{"compound": "hexagonal CsNdO2", "space_group": "P6_3/mmc", "method": "DFT (r2SCAN)", "remark": "4f moments left out", "net magnetization [Bohr magnetons per atom]": 0.00}
{"compound": "monoclinic Tl2Cu2HfS4", "space_group": "C2/m", "system": "temperature: 300", "method": "DFT (r2SCAN)", "Γ_4ph/Γ_total of heat-carrying phonons at 300 K (r2SCAN, BTE) [%]": 26, "r2SCAN BTE mean free path Λ50 at 50% thermal conductivity accumulation at 300 K [nm]": 4.5}
{"compound": "tetragonal RhCuZn2", "space_group": "I4/mmm", "method": "PBEsol with the coupling to phonons", "γ [mJ/(mol K²)]": 3.03}
{"compound": "tetragonal PtS", "space_group": "P4_2/mmc", "method": "DFT (r2SCAN)", "theoretical VBM–CBM gap [eV]": 0.79, "expt.": "band gap 0.64 eV (tetragonal, B17, polycrystal, thermal gap, p-type)"}
{"compound": "orthorhombic Mg3Ti2B10", "space_group": "Cmmm", "method": "DFT (r2SCAN)", "mean atomic volume [Å^3/atom]": 9.1}
{"compound": "rhombohedral SrCO3", "space_group": "R3m", "method": "DFT (r2SCAN)", "static dielectric constant ε0": 7.8, "expt.": "SrCO3 (Pnma): static permittivity 8.85"}
{"compound": "LiMg2Pd", "space_group": "Fm-3m", "method": "r2SCAN, for the best-conducting or the mean polarisation", "remark": "above a zero of ε1 at 3.20 eV that is too damped to count", "lowest plasmon energy for the electric field along the most conductive direction or averaged over directions [eV]": 8.70}
{"compound": "tetragonal Fe2BeSi", "space_group": "I4/mmm", "method": "DFT (r2SCAN)", "mean atomic volume [Å^3/atom]": 9.9}
{"compound": "hexagonal SrZn2", "space_group": "P6/mmm", "method": "r2SCAN, for the best-conducting or the mean polarisation", "lowest plasmon energy for the electric field along the most conductive direction or averaged over directions [eV]": 10.35}
{"compound": "LiNbO3-type FeGaO3", "method": "r2SCAN+U", "mass density [g/cc]": 5.81, "formation energy ΔEcp relative to the most competing phases [meV/atom]": 28, "expt.": "FeGaO3 (orthorhombic, Pna21): density 5.53 g/cm³ (single crystal, X-ray density, Ga(2-x)Fe(x)O3 with x near 1, X-ray diffraction)"}
{"compound": "BaTlSn", "space_group": "P3m1", "method": "DFT (r2SCAN)", "mass density [g/cc]": 7.05, "formation energy ΔEcp relative to the most competing phases [meV/atom]": 28, "cohesive energy per atom [eV atom⁻¹]": 3.04, "N(EF) [per eV per atom]": 0.41}
{"compound": "hexagonal CaPtCd", "space_group": "P-62m", "method": "DFT (r2SCAN)", "enthalpy of formation [eV atom⁻¹]": -0.79}